Crystal, Symmetry, System, Theory, Remark, Result
Ca2BiTaO6, No. 123, -, PBEsol, -, formation energy -2.23 eV per atom
Pb3Sn, No. 12, -, PBEsol, -, bulk modulus 49 GPa
Cd5STe4, No. 139, at p = 1.5 GPa, r2SCAN+rVV10, -, density of states within about 0.2 eV of the Fermi level 0.253 states/eV per atom
TlInNP, No. 160, at p = 3 GPa, LDA, -, density of states at the Fermi level 0.184 states/eV per atom
Cd, Fm-3m, -, r2SCAN, doubtful, mean Fermi velocity 13.89 10⁵ m/s
Cs3SbAsI9, No. 156, -, PBE, doubtful, hole mass (harmonic mean over directions) 1.415 m_e
Cd2Hg2STe3, No. 6, -, PBEsol, -, volume 32.0 Å³ per atom
Sr2Co2O5, No. 123, NM calculation, r2SCAN, -, density of states within about 0.2 eV of the Fermi level 1.669 states/eV per atom
ZrTiSiGe, No. 6, at p = 6 GPa, PBEsol, -, theoretical band gap 0.00 eV
W2MoTaS8, P-6m2, -, GFN1-xTB (tight binding), without LO-TO splitting, highest zone-center phonon frequency 443 cm⁻¹
CdHgZnS3, No. 44, -, HSE06, -, theoretical smallest direct gap 1.817 eV
Cu4ScGa3O8, No. 164, -, MACE-MPA-0 (machine-learned potential), -, shear modulus (Hill average) 43.87 GPa; Young's modulus (Hill average) 117.7 GPa; elastic constant C11 173.5 GPa; elastic constant C12 67.94 GPa; elastic constant C13 83.44 GPa; elastic constant C33 366.4 GPa